Crystal	Space group	Method	Volume [Å^3/atom]
Cd12S15TeZn4	R3m, no. 160	r2SCANh	24